4H-SiC, substitutional Ru impurity at the Si site, 4H polytype, charge -1, spin 1/2, on the hexagonal site of Si, about Cs symmetry, nucleus: Ru with 4 C at 2.00 to 2.07 Å, part of the defect and with the most spin; r²SCAN on HSE06 geometries (remark: not checked against measurements); C$_Q$(¹⁰¹Ru) -219 MHz
α-GaN, substitutional Ru impurity at the Ga site, charge +2, spin 1/2, about Cs symmetry, nucleus: Ru with 4 N at 1.88 to 1.93 Å, part of the defect and with the most spin; PBEsol on HSE06 geometries (remark: not checked against measurements); C$_Q$(¹⁰¹Ru) 138 MHz